Calculated properties

S incorporated on the Si sublattice in 4H-silicon carbide (space group P63mc) (4H polytype, charge 0, Cs symmetry, local vibrational mode: the 3rd highest of 4 found about its light atoms, mostly of atoms other than the defect's S, in a phonon gap) was studied in r²SCAN, where its largest single-atom fractional contribution to the mode kinetic energy among the 3 C neighbors 1.81 Å away from the S of the defect equals 0.53, its mode kinetic energy fraction on the defect S equals 0.08, its fractional contribution to the mode kinetic energy from a C atom in the neighbourhood of the defect equals 0.07, its kinetic energy fraction of the mode localized on the 2nd largest contributor of the 3 C neighbors at 1.81 Å from the defect S equals 0.04 and its 3rd largest fractional contribution to the mode kinetic energy among the 3 C neighbors 1.81 Å away from the S of the defect equals 0.02.
The P-Hf pair (P(Ge)–Hf(Ge)) in hexagonal germanium dioxide (charge +1, C1 symmetry, local vibrational mode: the 9th highest of 9, in a phonon gap) was studied in r²SCAN, where its mode kinetic energy fraction on the defect P equals 0.16, its modal KE fraction (O neighbour, 1.52 Å from defect P) equals 0.16, its modal KE fraction (O neighbour, 1.53 Å from defect P) equals 0.16, its kinetic energy distribution (KED) fraction for the more strongly contributing of 2 O atoms located 1.55 Å from the defect P equals 0.12, its mode kinetic energy fraction on the larger contributor of 2 nearby Ge atoms equals 0.10 and its mode kinetic energy fraction on the smaller contributor of 2 nearby Ge atoms equals 0.08.
Within r²SCAN, the Li-Fe pair (Li(Ga)–Fe(Ga)) in wurtzite gallium nitride (charge -2, Cs symmetry, local vibrational mode: the 7th highest of 9, in a phonon gap) is found to have a mode kinetic energy fraction on the defect Li of 0.32, a kinetic energy distribution (KED) fraction for the more strongly contributing of 2 N atoms located 2.02 Å from the defect Li of 0.20, a proportion of the vibrational mode's kinetic energy carried by an N neighbour 2.02 Å away from the Li of the defect (lesser share of 2 such neighbours) of 0.13, a fractional contribution to the mode kinetic energy from a Ga atom in the neighbourhood of the defect of 0.07 and an angle of the mode eigenvector to the crystallographic c axis at the defect's lithium atom of 78 degrees.
The C-C pair (C(S)–C(S)) in 2H-molybdenum disulfide (space group P63/mmc) (2H polytype, at the measured lattice, charge -1, D3h symmetry, local vibrational mode: the 3rd highest of 5, shared by the defect's C and C, 2-fold degenerate) was studied in r²SCAN, where its fraction of the mode's kinetic energy on one of the two C atoms of the defect equals 0.49 and its fraction of the mode's kinetic energy on the other of the two defect C atoms equals 0.49.